Calculated properties

compound & symmetry & system & method & remark & result \\
\hline
4H-silicon carbide & - & Ga incorporated on the Si sublattice neighboring Ti incorporated on the Si sublattice, 4H polytype, charge -1, on the Si site with 4 C at 1.89 to 1.90 Å and the Si site with 4 C at 1.88 to 1.89 Å, atom: Ti with 4 C at 1.97 to 2.02 Å, part of the defect & HSE06 ΔSCF on r²SCAN geometries & such values missed their lab check, which had only other elements & Ti 2p core-level shift with respect to Ti_Si in the 0 charge state -0.55 eV \\
wurtzite zinc oxide & - & Te incorporated on the O sublattice, spin magnetic moments of 0 and 1 μB in charge states +6 and +5, respectively & DD-r²SCAN & the same atoms are lower as another defect; it has rearranged away from the named sites; one charge is never the lowest (negative U); an unsure charge correction & offset ΔQ of the potential energy curve minima for charge states +6 and +5 14.60 amu^½ Å; maximum displacement of any atom between the q = +6 and q = +5 geometries 1.00 Å \\
additional H adatom on Co/Si-terminated CoSi(100) already covered with 15.4 H per nm² & - & A = 1.17 nm² & RPBE//rev-vdW-DF2 & the same calculation in rev-vdW-DF2 missed its lab check on clean surfaces & formation energy relative to H2(g) 0.20 eV; adsorption energy penalty vs. the clean surface (positive = weaker binding) 0.31 eV \\
amorphous SiO2 with 1.4 free OH per nm² & - & etch step (*O)SiF3 + HF(g) + NH3(g) → *OH + NH3(g) + SiF4(g) (HF breaking the last Si-O back bond, with NH3 as the proton's relay; once the site has reacted with 2 HF), at the Si that starts bonded to F at 1.56, F at 1.57, F at 1.58 and O at 1.59 Å, whose 1.59 Å bond breaks, 1.45 nm² cell & HSE06-D3(BJ)//r²SCAN+rVV10 with a ωB97M-V cluster correction & not checked against measurements; one patch of a glass that a learned potential made; one site of one small amorphous model; the surface is metastable, as it has a lower form & total adsorption energy of the two co-adsorbed reactants (negative for exothermic adsorption) -1.07 eV; energy of the separated products relative to the separated reactants 0.01 eV; final-state energy relative to the separated reactants (products still adsorbed) -1.07 eV; energy change on desorption of both gaseous product molecules 1.07 eV \\
H at an interstitial site near the interface between HfO2/SiO2 and strained Si0.75Ge0.25(001) (in-plane lattice parameter of Si) & - & 1.4 Å into the amorphous SiO2 from interface 4, the lower (001) face of Si0.75Ge0.25 against SiO2, bonded to 1 Si at charge +1, bonded to 1 Si at charge -1 & HSE06 & one site in one model; its rebonding leaves an atom further out short of a bond; this method missed its lab check & optical (vertical) defect level for charge 0 → +1, referenced to the valence band edge of Si0.75Ge0.25 0.05 eV; E_relax after vertical transition (0 → +1) 0.13 eV; total mass-weighted displacement, +1/0 3.1 amu^½ Å \\
intermediate in the aqueous cleavage of the Al-N bond of AlF2(H2O)-NHAl(OH)2(H2O) (a cluster model of AlN) by H2O2 (keeping its O-O bond) & - & 3 further explicit waters, etchant at 1 mol/L, a path on which the metal first binds the new group; at this point: with the bond whole and a new group other than water on the metal & B3LYP-D4/C-PCM & - & length of the Al–N bond to the leaving group 1.998 Å \\
reaction Cu(hfac)(cod)* → Cu(cyclo[CH2CH2CHCHCH2CHCHCH])(hfac)* + H* on Al-terminated θ-CuAl2(001) precovered with 3.8 CH3 per nm² & - & 1.83 nm² cell, cod: 1,5-cyclooctadiene, hfac: hexafluoroacetylacetonate & rev-vdW-DF2 & this method missed its lab check on clean surfaces' barriers; the surface itself rearranges; the search may have missed a lower arrangement of the layer & ETS relative to the gas-phase reactant -1.54 eV \\
zinc-blende SiGe & - & P incorporated on the Ge sublattice neighboring a vacancy on the Si sublattice, chemically ordered alloy, total spin moment of 2 μ_B in the -1 charge state and 1 μ_B in the -2 charge state & DD-r²SCAN & the spin is unsure; such values missed their lab check & Eem for electron capture at q = -1 (vertical, if radiative) 0.09 eV; vertical optical ionization energy, electron to the conduction band, initial charge state -2 0.39 eV; vertical emission energy for radiative capture of a hole by the defect in charge state -2 0.70 eV; Franck-Condon photoionization energy for hole release from charge -1 1.01 eV \\
one-layer-thick 2D WSe2 & - & one impact of a neutral 25 eV H atom, perpendicular impact 0.1 Å from the topmost W atom, incidence line passing top-layer Se atoms at 1.84 Å and 1.87 Å, substrate T = 0 K, depth referenced to the highest host atom, negative values above it & r²SCAN molecular dynamics & one trajectory, not a mean & potential energy change at 5.4 fs 24.67 eV; potential energy change at 6.5 fs 3.47 eV; potential energy change at 7.4 fs 0.59 eV; potential energy change at 8.3 fs 0.26 eV; potential energy change at 10.2 fs -0.08 eV; potential energy change at 11.1 fs -0.04 eV \\
amorphous In-Ga oxide (In:Ga = 2:1) & - & O atom (bonded to 3 In and 1 Ga at 1.84 to 2.57 Å), defect-free, quenched sample 4 & r²SCAN with semicore states & such values missed their lab check; a learned potential made the glass & ¹⁷O NMR quadrupolar coupling parameter C_Q 3.01 MHz \\
a-In-Zn-O (cation ratio In:Zn = 1:5) & - & Zn atom (bonded to 4 O; 3.94 Å from the defect) at an O vacancy holding two H (charge +2; as one H on metal and a hydroxyl; the missing O was bonded to 4 Zn; nearest metals Zn at 1.9 Å, Zn at 2.0 Å, Zn at 2.2 Å, Zn at 2.4 Å and Zn at 2.7 Å) & r²SCAN & not checked against measurements; a learned potential made the glass; without the cell's charged background, about 0.2 eV higher per unit of positive charge; with the core hole its sign may differ & initial-state zinc 1s core-electron binding energy minus its mean value in the film without defects 0.42 eV; initial-state Zn 1s core-level shift (CLS) from the same atom's binding energy in the pristine structure 0.06 eV \\
amorphous In-Ga-Zn oxide (In:Ga:Zn = 1:4:1) & - & O atom (bonded to 2 In and 1 Ga; 3.32 Å from the defect) at interstitial H (charge -1; as H on metal; nearest metals In at 1.9 Å, In at 2.1 Å, Ga at 2.8 Å, In at 3.0 Å and Ga at 3.0 Å) & r²SCAN & not checked against measurements; a learned potential made the glass; usually not the lowest form at this charge; without the cell's charged background, about 0.2 eV higher per unit of positive charge; with the core hole its sign may differ & initial-state oxygen 1s core-electron binding energy minus its mean value in the film without defects -0.02 eV; initial-state O 1s core-level shift (CLS) from the same atom's binding energy in the pristine structure -0.04 eV \\
C-doped AlSb (F-43m, 5.4×10²⁰ cm⁻³, 3.12% of Al sites substituted) & - & periodically arranged neutral impurities, cell dimensions from r2SCAN+rVV10 for the undoped crystal, no spin-orbit interaction & HSE06 on r²SCAN geometries & not checked against measurements; a negative gap means that bands overlap & calculated E_LUMO − E_HOMO of the doped cell over the sampled k-points -0.020 eV \\
NH2/NH-terminated β-Si3N4(0001) (6.0 and 6.0 nm⁻², respectively) & - & reaction N-SiHCl2* + NH2 → N-SiCl2* + NH3 (hydrogen abstraction by a radical; following N-H* + SiHCl3 → N-SiHCl2* + HCl; the grafted Si is bonded to one NH of the surface), simulation cell of area 1.50 nm² & r²SCAN+rVV10 & charges from the smooth valence density & Bader atomic charge on the reacting Si centre at the saddle point 2.77 e; Bader atomic charge on the reacting H centre at the saddle point -0.43 e; Bader atomic charge on the reacting N centre at the saddle point -0.92 e \\
PH3/GaP(110), clean surface & - & undissociated, 0.80 molecules/nm² & r²SCAN+rVV10 & - & shortest P_ads–Ga_surf bond distance 2.48 Å; largest change in P-H bond length on adsorption -0.013 Å \\
F_i point defect near the interface of a-Al2O3 on a-InGaZn4O7 & - & 3.7 Å from interface 1 in a-Al2O3, bonded to 1 Al for q = +1 and to 2 Al for q = -1 & HSE06 & one site in one model; includes a wider rearrangement of the stack; involves a charge at which the stack's own anions bond to each other; the defect moves or rebonds away from this site; its depth differs with its charge; this method missed its lab check & effective electron correlation energy, U_eff, of the defect in charge state 0 -0.66 eV \\
hexafluoroacetylacetone (enol) adsorbed on bare bixbyite In2O3(111) & - & undissociated, 0.56 molecules/nm² & r²SCAN+rVV10 & - & slab deformation energy 1.24 eV; adsorbate strain energy (distortion/interaction analysis) 2.29 eV; interaction energy between the distorted adsorbate and distorted surface -5.94 eV; nonlocal correlation contribution to the adsorption energy (dispersion) -0.64 eV \\
HZO & Cmmm, orthorhombic & Pd incorporated on the Hf sublattice & DD-RSH-CAM & a further charge may be stable & q_max (stable charge states) 0.00 e; lowest value of q among the stable charge states -4 e \\
glassy TiSi2O6 & - & one CO2 molecule, at one cell's bottleneck, in a ring of 3 Ti, 5 Si and 8 O atoms, centred 2.22 Å from the nearest atom of the undisturbed glass, closest contact O to O 2.50 Å & rev-vdW-DF2 on r²SCAN+rVV10 geometries & not checked against measurements; a learned potential made the glass; bonds of the glass change; for the intact gas, which may also react with the glass; counted from a lower form of the glass & activation energy of permeability (peak of the lowest-barrier path across the glass, gas-phase reference) 1.35 eV; migration barrier from the lowest-energy site to the highest saddle point on the most favorable path through the glass 1.52 eV \\
a-Ga-Zn-O (cation ratio Ga:Zn = 2:1) & - & O atom (bonded to 3 Ga; 3.89 Å from the defect) at interstitial H (charge +1; as a hydroxyl; nearest metals Zn at 2.3 Å, Ga at 2.4 Å, Zn at 2.8 Å, Ga at 3.0 Å and Ga at 3.1 Å) & r²SCAN & such values missed their lab check; a learned potential made the glass & ¹⁷O NMR quadrupolar coupling parameter C_Q 6.62 MHz; EFG asymmetry parameter η 0.30 \\
monoclinic ZrO2(-111) hydroxylated to 4.5 bridged OH groups/nm² & - & Pt atom (bonded to 8 C) of intact adsorbed Pt(MeCp)Me3, surface coverage 0.75 nm⁻² & PBEsol ΔSCF on r²SCAN+rVV10 geometries & its lab check passed, but had no case like this; its calibration, in a metal, may not carry over; less sure for a transition metal in a compound & Pt 4f7/2 BE (vs. E_vac of the adsorbate-free surface, one-point calibration to experiment) 78.03 eV \\
Cl-doped ZnSe (F-43m, 3.4×10²⁰ cm⁻³, 1.56% of Se sites substituted) & - & periodically repeated neutral dopants, lattice constants fixed at the undoped r2SCAN values & r²SCAN & not checked against measurements & mean Δa/a0 (free cell) 0.162 %; dopant lattice expansion coefficient β = (Δa/a)/N 4.73 Å³; calculated lattice-strain component of ΔEg upon doping -0.021 eV \\
wurtzite gallium nitride & P6_3mc, hexagonal & Zn incorporated on the Ga sublattice neighboring Zn incorporated on the Ga sublattice, charge -1, spin 1/2, about Cs symmetry, nucleus: Ga with 4 N at 1.92 to 1.95 Å, 1.92 Å from the atom with the most spin & PBEsol on HSE06 geometries & the isotropic part lacks core polarization & isotropic hf interaction constant a of ⁶⁹Ga -53.6 MHz; b(⁶⁹Ga) (axial hf term, A∥ = a + 2b) -1.80 MHz \\
phosphorus-doped 2H-WSe2 (P63/mmc) at a doping level of 3.2×10²⁰ atoms/cm³ (1% Se-site substitution) & - & layered bulk, neutral dopants in a periodic supercell, undoped r2SCAN+rVV10 lattice parameters, without SOC & TASK on r²SCAN+rVV10 geometries & the same calculation in HSE06 missed its lab check & calculated change in Eg with doping (host-like valence edge to host-like conduction edge) -0.057 eV \\
amorphous multicomponent oxide with In, Ga and Zn cations in a mole ratio of 2:3:1 & - & O atom (bonded to 2 In and 1 Ga; 3.16 Å from the defect) at an O vacancy holding two H (charge +2; as one H on metal and a hydroxyl; the missing O was bonded to 2 In and 1 Ga; nearest metals Ga at 1.8 Å, In at 2.1 Å, In at 2.5 Å, Ga at 2.9 Å and Zn at 3.1 Å) & r²SCAN & such values missed their lab check; a learned potential made the glass & ¹⁷O NMR quadrupolar coupling parameter C_Q 4.14 MHz; EFG asymmetry parameter η 0.11 \\
monoclinic arsenic triselenide & - & Rh incorporated on the As sublattice, 4e site, 3 × Se at avg. 2.42 Å, most favorable growth limit for this defect, Δμ(Rh) = -1.73 eV, Δμ(As) = -0.34 eV vs. the elements & r²SCAN+rVV10 with HSE06 band edges & an unsure finite-size correction; not checked against measurements & defect formation energy ΔHD,q (q = -4, EF = EV) 8.70 eV \\
zirconium diboride & P6/mmm, hexagonal & O in an interstitial position, ground-state site, O source gas: O2 & PBEsol on rescaled r²SCAN geometries & not checked against measurements & E_sol (no ZPE) 1.36 eV; heat of solution with the ZPE correction calculated in r2SCAN 1.44 eV \\
(110)-oriented germanium with hydrogen surface termination outside the reaction site & - & band of the bend of GeH bonded to three Ge (2 modes per cell) beside the reacting site before the step PH3(g) → PH2* + H* (at two bonded surface atoms (bare Ge and bare Ge)), simulation cell of 1.4 nm² & PBEsol & not checked against measurements & IR intensity per cell with the field normal to the surface 1.2 km/mol \\
a-Ga-Zn-O (cation ratio Ga:Zn = 1:1) & - & O atom (neighbours Ga at 1.85 Å (which has 4 O), Ga at 2.00 Å (6 O), Zn at 2.04 Å (4 O), Zn at 2.18 Å (3 O); 2.87 Å from the defect) at an O vacancy (charge 0; the missing O was bonded to 1 Ga and 2 Zn; nearest metals Zn at 1.4 Å, Ga at 1.7 Å, Zn at 1.9 Å, Ga at 3.1 Å and Ga at 3.4 Å) & r²SCAN with a full core hole & such values missed their lab check; a learned potential made the glass & O K-edge absorption onset shift relative to the same atom without the defect -0.36 eV; centre-of-gravity shift of the O K-edge absorption spectrum with respect to the same atom in the defect-free cell 0.00 eV \\
monolayer graphene in vacuum & - & one impact of a neutral 25 eV Cl atom, at normal incidence, lateral offsets 1.10 Å and 1.11 Å from two C atoms at the top, surface at 0 K, at F_max on the projectile & r²SCAN molecular dynamics & one trajectory, not a mean & force experienced by the projectile 23.4 eV/Å; distance between the projectile and the nearest C atom 1.53 Å; projectile depth below the topmost host atom (negative if above) -0.88 Å; projectile KE 7.31 eV \\
adsorbed Ti monomer at a type-B step (triangular microfacet) on Ir(111) & - & - & transition-state theory on PBEsol with r²SCAN+rVV10's prefactor & the same calculation in r2SCAN+rVV10 missed its lab check on barriers; the prefactor is assumed, and may be tenfold off & per-path rate constant for interlayer exchange down the step at 25 °C 0.16 s⁻¹; per-path rate constant for interlayer exchange down the step at 100 °C 77 s⁻¹; per-path rate constant for interlayer exchange down the step at 250 °C 88000 s⁻¹; per-path rate constant for interlayer exchange down the step at 400 °C 4.4e+06 s⁻¹ \\
NiCl2(ads) → NiCl(ads) + Cl(ads) on Si-terminated NiSi2(111) at an Cl precoverage of 8.7 nm⁻² & - & A = 1.15 nm² & harmonic transition-state theory on RPBE//rev-vdW-DF2 & the saddle has no imaginary mode on a rigid slab; the surface itself rearranges; any barrier to entering the layer is left out & log10 of the reactive sticking coefficient at 300 °C, neglecting site blocking by the layer -21.5 \\